Computed values

crystal; space group; case; theory; remark; highest-frequency Γ mode without LO–TO splitting [cm^-1]
monoclinic scandium titanium oxide Sc₂Ti₂O₇; C2/m; -; r²SCAN; without LO-TO splitting; 886
rhombohedral Pb₄MgSe₂Te₃; R3m; -; PBEsol; without LO-TO splitting; 207
In2B2PSb3; P3m1; -; HSE06; without LO-TO splitting; 651
orthorhombic In₃SbP₂As₂; Amm2; with the lattice vectors of In₃GaP₂As₂; PET-MAD-S 1.6 (machine-learned potential); without LO-TO splitting; 333
rhombohedral barium lanthanum tantalum oxide Ba₂LaTaO₆; R-3; +2.4% biaxial strain in (10-10), no Poisson relaxation; HSE06; without LO-TO splitting; 754
SiCl3; R-3; -; PET-OMAD-S+D3(BJ) (machine-learned potential); without LO-TO splitting; 613
monoclinic CuAgGeS₂Te; Cm; +3% biaxial strain in (010), no Poisson relaxation; PET-MAD-S 1.6 (machine-learned potential); without LO-TO splitting; 334
orthorhombic Sc-Ni compound ScNi₅; Cmmm; -; PBEsol; without LO-TO splitting; 286
tetragonal thallium silver selenide TlAgSe; P4/nmm; -; PET-MAD-S 1.6 (machine-learned potential); without LO-TO splitting; 139
AlB2-type yttrium disilicide; -; shear strain of +3.6% between the [0001] and [1-100] directions; rev-vdW-DF2; without LO-TO splitting; 398
rhombohedral ordered In₀.₂₅Ga₀.₇₅P₀.₅As₀.₅; R3m; -; r²SCAN; without LO-TO splitting; 365
orthorhombic Ru-Cu-Al compound Ru₂CuAl₃; Amm2; -; HSE06; without LO-TO splitting; 472
monoclinic ordered Sn₀.₄Si₀.₆; C2/m; -; PBEsol; without LO-TO splitting; 479
hexagonal silver copper gallium oxide AgCuGa₂O₄; P-6m2; -1.2% (0001) biaxial strain; HSE06; without LO-TO splitting; 751
rhombohedral ordered Sn₀.₄Ge₀.₂Si₀.₄; R-3m; +1.6% (0001) biaxial strain; PBEsol; without LO-TO splitting; 383
cubic titanium germanide Ti₃Ge; Pm-3n; -; LDA; without LO-TO splitting; 319
rhombohedral calcium tantalum oxide Ca₃Ta₂O₈; R-3m; -; r²SCAN; without LO-TO splitting; 923
In4N2PBi; P3m1; -; PBEsol; without LO-TO splitting; 566
tetragonal Fr₂NaBiH₂F₄; I4/mmm; -; PET-MAD-S 1.6 (machine-learned potential); without LO-TO splitting; 1230
HfPt3S8; P-3m1; -1.5% biaxial strain in the (0001) plane; rVV10; without LO-TO splitting; 329
tetragonal lanthanum platinum boride LaPt₃B; P4mm; -; PET-OMAD-S (machine-learned potential); without LO-TO splitting; 517
tetragonal La-Ag-Mg-Cd compound LaAgMgCd₄; P4/mmm; -; r²SCAN; without LO-TO splitting; 191
tetragonal In-Ir-Ag compound In₃Ir₂Ag; P4/mmm; -; HSE06; without LO-TO splitting; 187
monoclinic Nb-Re compound Nb₂Re₃; C2/m; -; PET-OMat-S (machine-learned potential); without LO-TO splitting; 244
tetragonal AgPbTeF; P4/nmm; P = 6 GPa; PBEsol; without LO-TO splitting; 252
BaVSbO6; P312; -; r²SCAN; without LO-TO splitting; 698
L12 Pt₃In; -; [111] axis strained by +2.25%, remaining dimensions unchanged; r²SCAN; without LO-TO splitting; 173
hexagonal Y-Mn-Pb compound YMnPb; P6₃/mmc; with the lattice vectors of ScMnPb; HISS; "doubtful; without LO-TO splitting"; 204
trigonal tungsten cadmium indium fluoride WCdInF₆; P312; -; PBEsol; "doubtful: the cells may be in different spin or electronic states, so their differences needn't come from the stated change; without LO-TO splitting"; 603
rhombohedral potassium niobium selenide KNbSe₃; R-3; -; MACE-MPA-0 (machine-learned potential); "doubtful; without LO-TO splitting"; 230
hexagonal scandium indium selenide ScInSe₂; P6₃/mmc; -; PET-OMat-S (machine-learned potential); without LO-TO splitting; 278
rhombohedral CdB₂TiO₆; R-3; -; r²SCAN; without LO-TO splitting; 1220